Compound  Space group  Case  Functional  Remark  Result
TaBr5* + Si* -> TaBr4* + SiBr* step on the Si-terminated TaSi2(10-12) slab  -  -  rev-vdW-DF2  this method missed its lab check; the barrier may be far too high, as the path may not begin at the reactant's lowest pose  activation barrier from the separately adsorbed reactants 1.11 eV
the reaction cyclo[CH(SiI2)CHCHCHCH]* → cyclo[CH(SiI)CHCHCHCH]* + I* on Si-terminated hexagonal MoSi2(10-11)  -  -  optB88-vdW//rev-vdW-DF2  not checked against measurements; the surface itself rearranges  reaction energy (each species adsorbed separately) -1.01 eV
amorphous In-Ga-Zn oxide (In:Ga:Zn = 1:2:1)  -  O atom (of a hydroxyl; neighbours Ga at 1.87 Å (which has 4 O), Zn at 1.98 Å (4 O); H at 0.987 Å; 0.99 Å from the defect) at interstitial H (charge +1; as a hydroxyl; nearest metals Zn at 2.4 Å, Ga at 2.4 Å, In at 2.4 Å, Ga at 2.8 Å and In at 2.8 Å)  r2SCAN  not checked against measurements; a learned potential made the glass; without the cell's charged background, about 0.2 eV higher per unit of positive charge; with the core hole its sign may differ  initial-state O 1s binding-energy shift (relative to its element's mean in the defect-free film) 0.71 eV; initial-state O 1s binding-energy shift (relative to the same atom without the defect) 0.81 eV
missing O atom near the interface of amorphous HfO2 with amorphous InGaZn4O7  -  in the amorphous HfO2, 1.0 Å away from interface 1  HISS  one site in one model; a metastable level in HSE06; the same calculation in HSE06 missed its lab check  transition level above valence band of amorphous InGaZn4O7 (+1/0) 3.25 eV
5-layer stack of BN in Ab Bc Ca Ab Bc stacking  -  registry given bottom first, anions in caps  optB86b-vdW  not checked against measurements  lattice constant (fixed at the lone layer's) 2.510 Å; interlayer binding energy (per interface) 25.52 meV/Å²; electrostatic potential step (vacuum above minus below) 576.9 mV; out-of-plane 2D polarization (positive upward) 5.108 pC/m
CH3C(O)NC* + O* -> CH2C(O)NC* + OH* on Ru (10-15)  -  -  rev-vdW-DF2  the barrier may be too low, as DFT didn't follow the whole path  C-H distance in the transition state (breaking bond) 1.54 Å; H-O distance in the transition state (forming bond) 1.14 Å; magnitude of the transition state's imaginary frequency (rigid slab) 750 cm-1; net Bader charge on the adsorbate in the transition state -1.71 e; zero-point correction to the forward barrier -0.14 eV
gaseous Ti(C5Me5)(OMe)2  -  name: dimethoxo(pentamethylcyclopentadienyl)titanium  binary-encounter-Bethe (BEB) theory on Hartree-Fock orbitals with an ωB97M-V threshold  not checked against measurements; Hartree-Fock's electronic state may differ from DFT's  total electron-impact ionization cross section at 8 eV 0.708 Å²; total electron-impact ionization cross section at 10 eV 1.70 Å²; total electron-impact ionization cross section at 12 eV 2.84 Å²; total electron-impact ionization cross section at 15 eV 5.48 Å²; total electron-impact ionization cross section at 20 eV 12.7 Å²; total electron-impact ionization cross section at 30 eV 23.9 Å²
La/Nb co-substituted Pca2₁ ZrO2 (La on 3.12% of cation sites, Nb on 3.12% of cation sites)  -  0 GPa, one Zr30LaNbO64 quasirandom supercell, lowest of the unconstrained ferroelectric switching paths found, 32 formula units  r2SCAN+rVV10  not checked against measurements  switching barrier 30.2 meV per formula unit
SiCl2I2* dissociation into SiClI2* and Cl* on the Si-terminated C49-TiSi2(021) surface (a < c < b)  -  -  harmonic transition-state theory on RPBE//rev-vdW-DF2  a lower path, on which other bonds change too, may exist; the reactant is unbound in this method, so this means little  log10 of the forward rate constant in s⁻¹ (200 °C) 5.1; log10 of the forward rate constant in s⁻¹ (300 °C) 6.3; log10 of the forward rate constant in s⁻¹ (400 °C) 7.2
bare RuAl(110)  -  Zn atom (bonded to 2 C, and to 2 Al and 2 Ru of the surface) of intact adsorbed ZnEt2, coverage 1.00 per nm²  r2SCAN ΔSCF on r2SCAN+rVV10 geometries  not checked against measurements; at best metastable, as a reacted form is lower  core-level Zn 2p3/2 binding-energy shift (relative to Zn bonded to 2 C in gaseous ZnEt2, after adding the adsorbate-free surface's work function) -2.26 eV; initial-state part of the Zn 2p3/2 shift (relative to Zn bonded to 2 C in gaseous ZnEt2, after adding the adsorbate-free surface's work function) 1.18 eV; final-state (screening) part of the Zn 2p3/2 shift (relative to Zn bonded to 2 C in gaseous ZnEt2, after adding the adsorbate-free surface's work function) -3.44 eV
gaseous Hf(NCO)4  -  name: tetrakis(isocyanato)hafnium  ωB97M-V//ωB97X-D3(BJ)  -  N 2p share of the orbital emptied by vertical ionization 63 %; O 2p share of the orbital emptied by vertical ionization 33 %; root-mean-square radius of the orbital emptied by vertical ionization 3.0 Å
loss of Cl⁻ from PCl2(SH) on gas-phase electron attachment to leave neutral PCl(SH)  -  -  ωB97M-V//ωB97X-D3(BJ)  not checked against measurements  thermochemical threshold energy at 0 K -0.29 eV
a-InGaZnO (In:Ga:Zn = 1:3:2)  -  Ga atom (neighbours O at 1.83, 1.85 and 1.91 Å; H at 1.62 Å; nearest metal Ga at 2.86 Å; 1.62 Å from the defect) at an O vacancy holding one H (charge 0; as H on metal; the missing O was bonded to 1 In and 3 Ga; nearest metals Ga at 1.7 Å, In at 2.2 Å, Ga at 2.3 Å, Ga at 2.4 Å and Ga at 3.0 Å)  HSE06 on r2SCAN geometries  a learned potential made the glass; this form is never the stable one in HSE06  net s spin on the atom (in its PAW sphere) 0.011 electrons; net p spin on the atom (in its PAW sphere) 0.025 electrons; net d spin on the atom (in its PAW sphere) 0.004 electrons
bimolecular oxidative-addition reaction between RhCl(CO)2(g) and CH3CH2I(g) producing Rh(C2H5)ClI(CO)2(g)  -  -  r2SCAN-D4//ωB97X-D3(BJ)  the same calculation in ωB97M-V missed its lab check on transition metals' reaction enthalpies  reaction enthalpy at 298 K -78.3 kJ/mol
SiH* ⟶ H* + Si* dissociation on the Si-terminated (110) facet of Mo5Si3  -  -  optB88-vdW//rev-vdW-DF2  not checked against measurements  reaction energy (each species adsorbed separately) 0.08 eV
rutile TiO2  P42/mnm  Cu on Ti's site, charge -2, spin 1/2, about C2h symmetry, nucleus: Cu with 6 O at 1.97 to 2.10 Å, part of the defect and with the most spin  HSE06  not checked against measurements  quadrupole coupling eQVzz/h of ⁶³Cu -136 MHz; field-gradient asymmetry η 0.53
BH2Cl* dissociation to BHCl* + H* at the (0001) surface of cobalt  -  -  harmonic transition-state theory on rev-vdW-DF2  this method missed its lab check on barriers  log10 of the forward rate constant in s⁻¹ (200 °C) 11.6; log10 of the forward rate constant in s⁻¹ (300 °C) 12.0; log10 of the forward rate constant in s⁻¹ (400 °C) 12.3; log10 of the backward rate constant in s⁻¹ (300 °C, per site at unit coverages) 10.2; log10 of the reaction probability per collision from the gas (300 °C) 0.0
the aqueous conversion of [Ti(C4H5NO4)(OH)2(H2O)] (distorted octahedral, singlet, ligand bound by 1 amine N and 2 carboxyl O) to [TiO(C4H5NO4)(H2O)3] (pentagonal bipyramidal, singlet, ligand bound by 1 amine N and 2 carboxyl O)  -  balanced by liquid water; ligand, in any protonation state: iminodiacetate  PBE0-D3(BJ)/SMD//B3LYP-D4 with no outer waters  not checked against measurements  standard Gibbs energy change at 25 °C 22.7 kJ/mol
interstitial H atom in the vicinity of the a-HfO2/a-SiO2 interface  -  z = 0.5 Å into a-SiO2 (z = 0 at interface 2), nearest bonded atoms 1 O at q = +1 and 1 Si at q = -1  HSE06  one site in one model; this method missed its lab check; includes rebonding  mass-weighted displacement ΔQ between the charge states (+1/-1) 15.9 amu^½ Å
hydroxylated cubic bixbyite In2O3(111) (3.4 bridging OH/nm²)  -  N atom (in C9H24HfN3; bonded to 2 C and Hf, and to In of the surface) of the adsorbed product of the step O-H* + Hf(NEtMe)4 → O-Hf(NEtMe)3* + HNEtMe, 0.56 nm⁻² coverage  r2SCAN on r2SCAN+rVV10 geometries  the product may have lower forms  Bader charge of N (ground state) -1.24 e; Bader charge of N (with the core hole, counting its charge) -1.20 e; adsorbate's gain of Bader electrons with the core hole (which overstates the charge transfer) 0.27
elementary step *SiO → *O + *Si on the Al/Ir-terminated (110) surface of IrAl  -  -  optB88-vdW//rev-vdW-DF2  not checked against measurements; a pose that displaces a surface atom is lower  reaction energy (each species adsorbed separately) 0.16 eV
the gas-phase dissociative ionization e⁻ + SiH3Et → SiH2Et + H⁺ + 2 e⁻  -  -  ωB97M-V//ωB97X-D3(BJ)  not checked against measurements  thermochemical threshold energy at 0 K 17.41 eV
ZnInGaO4  #160  Be_Zn, ordered model, charge q = 0, n_def = 1×10²⁰ cm⁻³  r2SCAN + T-matrix and Boltzmann transport  this method missed its lab check; the real, disordered material conducts heat much less well  mean phonon-defect scattering rate from the mass change alone (0.5 THz) 0.0038 ns⁻¹; mean phonon-defect scattering rate from the mass change alone (1 THz) 0.059 ns⁻¹; mean phonon-defect scattering rate from the mass change alone (1.5 THz) 0.30 ns⁻¹; mean phonon-defect scattering rate from the mass change alone (2 THz) 1.0 ns⁻¹; mean phonon-defect scattering rate from the mass change alone (3 THz) 11 ns⁻¹; mean phonon-defect scattering rate from the mass change alone (4 THz) 26 ns⁻¹
bare, unpassivated (-111) surface of the monoclinic polymorph of ZrO2  -  F atom (bonded to 3 Zr of the surface) of reacted F2 (split into 2 × F (on Zr)), 0.75 nm⁻² coverage  HSE06 ΔSCF on r2SCAN+rVV10 geometries  not checked against measurements; other products may be lower  core-level F 1s binding-energy shift (relative to F bonded to F in gaseous F2) -6.41 eV